Q: What does RPBE//rev-vdW-DF2 give for the decomposition of AlCl3* to AlCl2* + Cl* over aluminum-terminated RuAl(100) with preadsorbed fluorine (13.0 atoms/nm²) (periodic surface cell of 1.07 square nanometres) (remark: the barrier may be too high, as the path starts above the reactants' lowest state; the saddle has no imaginary mode on a rigid slab; the surface itself rearranges; the layer rearranges into a higher form than its reference, and a lower one may exist; any barrier to entering the layer is left out)?
A: The transition-state energy referenced to the vapor-phase reactant is 0.39 eV.

Task: estimate the HSE06 (partly with r2SCAN force constants) + T-matrix and Boltzmann transport result for sodium substituting for boron in cubic AsB (F-43m) (1×10²⁰ cm⁻³ defects in the -2 charge state, Na displaced on relaxation into an interstitial–vacancy-like pair, without phonon–carrier scattering) (remark: the same calculation in r2SCAN missed its lab check on dopants that give free carriers; from a small supercell, whose images affect the defect strongly; rough, as a distortion around the defect is nearly unstable).
Answer: average defect scattering rate of 1.5 THz phonons from the force-constant difference alone 2.2 ns⁻¹, average defect scattering rate of 2 THz phonons from the force-constant difference alone 18 ns⁻¹, average defect scattering rate of 3 THz phonons from the force-constant difference alone 73 ns⁻¹, average defect scattering rate of 4 THz phonons from the force-constant difference alone 140 ns⁻¹, average defect scattering rate of 6 THz phonons from the force-constant difference alone 100 ns⁻¹ and average defect scattering rate of 8 THz phonons from the force-constant difference alone 94 ns⁻¹